LDA gives AuO₄Sb (C2/c) a modulus of rigidity (Hill average) of 23.90 GPa, an E_Hill of 60.21 GPa, a ν (Hill average) of 0.260, a polycrystalline longitudinal sound velocity of 3.320 km s⁻¹ and a v_t (polycrystal) of 1.892 km s⁻¹.

SevenNet-0 (machine-learned potential) predicts that AgY₂Zr₂ (I4/mmm) (remark: doubtful: it relaxed to a cell whose proportions differ from the given one's by over 8%) has a modulus of rigidity (Hill average) of 8.95 GPa, an E_Hill of 25.45 GPa, a second-order elastic constant C11 of 83.20 GPa, a second-order elastic constant C12 of 58.23 GPa, a second-order elastic constant C13 of 57.40 GPa and a second-order elastic constant C33 of 51.19 GPa.

PET-OMat-S (machine-learned potential) predicts that LiYPdSi (F-43m) has a modulus of rigidity (Hill average) of 36.79 GPa, an E_Hill of 97.85 GPa, a second-order elastic constant C11 of 136.3 GPa, a second-order elastic constant C12 of 75.62 GPa, a second-order elastic constant C44 of 41.83 GPa and a ν (Hill average) of 0.330.

PET-MAD-S 1.6 (machine-learned potential) predicts that CCdTa₂ (P6₃/mmc) has a modulus of rigidity (Hill average) of 90.29 GPa, an E_Hill of 231.4 GPa, a second-order elastic constant C11 of 297.5 GPa, a second-order elastic constant C12 of 109.1 GPa, a second-order elastic constant C13 of 116.5 GPa and a second-order elastic constant C33 of 311.3 GPa.